Calculated properties

crystal & symmetry & system & theory & remark & result \\
\hline
rhombohedral Al$_2$CS & R3m, rhombohedral & nitrogen at the carbon position, 1 in 16 & DFT-PBEsol & - & calculated widest gap near the Fermi level 0.828 eV; calculated gap between filled and empty levels 0.000 eV \\
tetragonal Ba$_2$IrO$_4$ & I4/mmm, tetragonal & phosphorus at the oxygen position (next to 1 Ir), 1 in 20 & DFT-PBEsol & - & density of states within about 0.4 eV of the Fermi level 0.493 states/eV per atom \\
Pt2Mo-type VNi$_2$(001) & - & 3.7 Å film & DFT-PBEsol & doubtful: it includes the strain energy of another functional's geometry & surface energy 3.14 J/m2 \\
trigonal ordered InAs$_{0.5}$Sb$_{0.5}$(11$\bar{2}$0) & P3m1, trigonal & 4.4 Å film & DFT-PBEsol & - & ionization energy 5.15 eV \\